Q: What does r²SCAN ΔSCF on r²SCAN+rVV10 geometries give for an I atom (bonded to Ti, and to Hf of the surface; one of 3 alike) of intact adsorbed TiI4 on hydroxylated (-111) surface of monoclinic HfO2 with 2.3 terminal and 2.3 bridging OH groups per nm² (at a coverage of 0.76/nm²) (remark: not checked against measurements; a bond of the surface opens)?
A: The core-level I 3d5/2 binding-energy shift (relative to I bonded to Ti in gaseous titanium tetraiodide) is -1.60 eV, the initial-state part of the I 3d5/2 shift (relative to I bonded to Ti in gaseous titanium tetraiodide) is -0.57 eV and the final-state (screening) part of the I 3d5/2 shift (relative to I bonded to Ti in gaseous titanium tetraiodide) is -1.03 eV.